Calculated properties

crystal & system & functional & remark & lower bound on log10 of the ratio of the uptake rate on bare Si to that on HfO2 at 500 °C & lower bound on log10 of the ratio of the uptake rate on bare Si to that on HfO2 at 600 °C & upper limit at 500 °C of log10(uptake rate on bare Si / uptake rate on HfO2) & upper limit at 600 °C of log10(uptake rate on bare Si / uptake rate on HfO2) \\
\hline
clean silicon (100) with p(2×2) buckled dimers versus amorphous HfO2 with OH groups at a density of 6.7 nm⁻² & initial uptake of Si2H6 with no inhibitor, precursor pressure of 10 Pa & transition-state theory on optB88-vdW//r²SCAN+rVV10 (no better than guessing on published processes) & r2SCAN+rVV10 missed its lab check on sticking probabilities; first steps on ideal surfaces, not a film's selectivity; one patch of a glass that a learned potential made; the limits are for a further step that takes 1 s or no time; this approach missed its lab check on selectivity & 1.8 & 1.5 & 3.6 & 3.2 \\